DFT results

When ScBr2I in C2/m (+2.4% biaxial strain in the (001) plane) is calculated with r2SCAN+D3(BJ), the hole conductivity effective mass (directional harmonic mean) is 0.752 mₑ, the strain-induced change in total energy is 5.091 meV/atom and the mean in-plane stress (negative in compression) is 1.045 GPa.